Within r²SCAN, DyNiGa [Pnma] is found to have a ΔEf of -0.7 eV/atom.